{"compound": "bare TiN(100) slab", "system": "bis(ethylcyclopentadienyl)ruthenium adsorbed on a full inhibitor layer of butylsilane (bound by SiH3(nBu) → SiC4H11* + ½ H2; 5.6 per nm²), supercell area of 1.78 nm²", "method": "r²SCAN+rVV10", "remark": "not checked against measurements", "molecular adsorption energy (negative if bound) [eV]": -0.49}
{"compound": "bare TiC(100) slab", "system": "tetrakis(dimethylamido)hafnium adsorbed on a full inhibitor layer of butanethiol (bound by BuSH → C4H9S* + H*; 2.5 per nm²), supercell area of 1.21 nm²", "method": "rev-vdW-DF2//r²SCAN+rVV10", "remark": "not checked against measurements", "molecular adsorption energy (negative if bound) [eV]": -0.82}
{"compound": "clean Ru(0001)", "system": "(tert-butylimido)tris(dimethylamido)tantalum adsorbed on a full inhibitor layer of butanethiol (bound by BuSH → C4H9S* + ½ H2; 5.7 per nm²), supercell area of 1.57 nm²", "method": "optB88-vdW//r²SCAN+rVV10", "remark": "not checked against measurements", "molecular adsorption energy (negative if bound) [eV]": -0.98}
{"compound": "amorphous HfO₂ surface with an OH density of 6.7 nm⁻²", "system": "tetrakis(dimethylamido)hafnium adsorbed on a full inhibitor layer of HCOOH (bound by HCOOH + OH* → CHO2* + H2O; 6.7 per nm²), less one molecule per cell,, supercell area of 1.19 nm²", "method": "optB88-vdW//r²SCAN+rVV10", "remark": "not checked against measurements; one patch of a glass that a learned potential made", "molecular adsorption energy (negative if bound) [eV]": -1.41}
{"compound": "bare C54 TiSi₂(001) surface", "system": "H2O adsorbed on a full inhibitor layer of ethanol (bound by EtOH → C2H5O* + H*; 5.1 per nm²), supercell area of 1.57 nm²", "method": "optB88-vdW//r²SCAN+rVV10", "remark": "r2SCAN+rVV10 missed its lab check on layers' densities and losses; the reference surface relaxed to a lower form; the slab has a lower form", "molecular adsorption energy (negative if bound) [eV]": -0.43}
{"compound": "amorphous TiO₂ surface with an OH density of 4.1 nm⁻²", "system": "TiCl4 adsorbed on a full inhibitor layer of (dimethylamino)trimethylsilane (bound by SiMe3(NMe2) + H* → SiC3H9* + C2H7N; 3.4 per nm²), supercell area of 1.46 nm²", "method": "optB88-vdW//r²SCAN+rVV10", "remark": "not checked against measurements; one patch of a glass that a learned potential made", "molecular adsorption energy (negative if bound) [eV]": -0.99}
{"compound": "Ge(100) (2×1) reconstructed surface with every dimer atom capped by one H", "system": "B2H6 adsorbed, supercell area of 1.28 nm²", "method": "ωB97M-V//r²SCAN+rVV10", "remark": "not checked against measurements", "molecular adsorption energy (negative if bound) [eV]": -0.27}
{"compound": "β-Si₃N₄(0001) with a mixed termination of Si-H at 6.0 nm⁻² and NH at 6.0 nm⁻²", "system": "bis(ethylcyclopentadienyl)ruthenium adsorbed, supercell area of 1.50 nm²", "method": "ωB97M-V//r²SCAN+rVV10", "remark": "not checked against measurements", "molecular adsorption energy (negative if bound) [eV]": -0.89}
{"compound": "disordered RuO2 layer on Ru(0001), with 3.8 OH per nm² (a model of ruthenium's native oxide)", "system": "H2 adsorbed on a full inhibitor layer of bis(dimethylamino)dimethylsilane (bound by SiMe2(NMe2)2 + H* → SiC4H12N* + C2H7N; 1.9 per nm²), 1.57 nm² cell", "method": "RPBE//r²SCAN+rVV10", "remark": "r2SCAN+rVV10 missed its lab check on layers' densities and losses; its electronic state is in doubt; one patch of a glass that a learned potential made; the reference surface relaxed to a lower form", "molecular adsorption energy (negative if bound) [eV]": 0.05}
{"compound": "clean Cu(111)", "system": "bis(diethylamino)silane adsorbed on a full inhibitor layer of butanethiol (bound by BuSH → C4H9S* + ½ H2; 6.1 per nm²), less one molecule per cell,, supercell area of 1.48 nm²", "method": "r²SCAN+rVV10", "remark": "not checked against measurements", "molecular adsorption energy (negative if bound) [eV]": -0.67}
{"compound": "amorphous SiO₂ surface with an OH density of 4.1 nm⁻²", "system": "(cyclopentadienyl)tris(dimethylamido)zirconium adsorbed on a full inhibitor layer of (dimethylamino)trimethylsilane (bound by SiMe3(NMe2) + H* → SiC3H9* + C2H7N; 2.8 per nm²), less one molecule per cell,, supercell area of 1.45 nm²", "method": "rev-vdW-DF2//r²SCAN+rVV10", "remark": "not checked against measurements; one patch of a glass that a learned potential made; the slab has a lower form", "molecular adsorption energy (negative if bound) [eV]": -0.70}
{"compound": "model native oxide of W (amorphous WO₃, 4.1 OH per nm²) bearing O-MoCl₄* from O-H* + MoCl₅ → O-MoCl₄* + HCl", "system": "H2 adsorbed, supercell area of 1.46 nm²", "method": "r²SCAN+rVV10", "remark": "not checked against measurements; one patch of a glass that a learned potential made; the precursor's own reaction is doubtful", "molecular adsorption energy (negative if bound) [eV]": -0.03}
{"compound": "clean W(110)", "system": "HfCl4 adsorbed on a full inhibitor layer of acetone (bound by acetone → C3H5O* + ½ H2; 4.7 per nm²), less one molecule per cell,, supercell area of 1.48 nm²", "method": "optB88-vdW//r²SCAN+rVV10", "remark": "not checked against measurements", "molecular adsorption energy (negative if bound) [eV]": -0.78}
{"compound": "amorphous MoO3 with 4.1 OH per nm² (a model of molybdenum's native oxide), carrying the product of O-H* + Ru(C6H6)(chd) → O-Ru(C6H6)(chd·H)*", "system": "H2 adsorbed, supercell area of 1.46 nm²", "method": "optB88-vdW//r²SCAN+rVV10", "remark": "not checked against measurements; one patch of a glass that a learned potential made; the precursor's own reaction is doubtful", "molecular adsorption energy (negative if bound) [eV]": -0.16}
{"compound": "bare Co(0001)", "system": "H2 adsorbed on a full inhibitor layer of acetylacetone (enol) (bound by Hacac → C5H7O2* + ½ H2; 2.7 per nm²), 1.47 nm² cell", "method": "optB88-vdW//r²SCAN+rVV10", "remark": "r2SCAN+rVV10 missed its lab check on layers' densities and losses", "molecular adsorption energy (negative if bound) [eV]": -0.11}
{"compound": "hydroxylated hexagonal La2O3(0001), with 10.0 OH per nm²", "system": "Mo(CO)6 adsorbed, 1.20 nm² cell", "method": "r²SCAN+rVV10", "remark": "not checked against measurements; a lower, reacted state exists; the slab has a lower form; the surface has many forms, and lower ones may exist", "molecular adsorption energy (negative if bound) [eV]": -0.55}
{"compound": "amorphous Al2O3 with 7.2 OH per nm²", "system": "H2 adsorbed on a full inhibitor layer of butyl(dimethylamino)dimethylsilane (bound by SiMe2(nBu)(NMe2) + H* → SiC6H15* + C2H7N; 2.7 per nm²), 1.11 nm² cell", "method": "ωB97M-V//r²SCAN+rVV10", "remark": "r2SCAN+rVV10 missed its lab check on layers' densities and losses; one patch of a glass that a learned potential made; the slab has a lower form", "molecular adsorption energy (negative if bound) [eV]": -0.14}
{"compound": "silicon (100)-(2×1) surface in which every dimer carries one NH₂ group and one hydrogen atom (NH₂ always on the same side of the row)", "system": "tetrakis(dimethylamido)hafnium adsorbed on a full inhibitor layer of butanethiol (bound by BuSH + NH2* → C4H9S* + NH3; 3.4 per nm²), less one molecule per cell,, supercell area of 1.18 nm²", "method": "optB88-vdW//r²SCAN+rVV10", "remark": "not checked against measurements", "molecular adsorption energy (negative if bound) [eV]": -1.16}
{"compound": "(0001) surface of wurtzite CoO bearing 5.7 bridging OH groups per square nanometre, representing cobalt native oxide", "system": "MoO2Cl2 adsorbed on a full inhibitor layer of aniline (bound by aniline + OH* → C6H6N* + H2O; 3.6 per nm²), supercell area of 1.40 nm²", "method": "HSE06-D3(BJ)//r²SCAN+rVV10", "remark": "not checked against measurements; includes a rearrangement of the surface", "molecular adsorption energy (negative if bound) [eV]": -1.93}
{"compound": "4H-SiC(0001), with one OH on each top Si atom", "system": "tricarbonyl(2,3-dimethylbutadiene)ruthenium adsorbed, 0.98 nm² cell", "method": "ωB97M-V//r²SCAN+rVV10", "remark": "not checked against measurements; on the hexagonally stacked one of this polytype's two terraces", "molecular adsorption energy (negative if bound) [eV]": -0.66}
{"compound": "hydroxylated rutile SnO₂(110), with 4.7 terminal OH and 4.7 bridging OH per nm²", "system": "MoO2Cl2 adsorbed, supercell area of 1.29 nm²", "method": "rev-vdW-DF2//r²SCAN+rVV10", "remark": "not checked against measurements; sensitive to the slab's thickness", "molecular adsorption energy (negative if bound) [eV]": -0.68}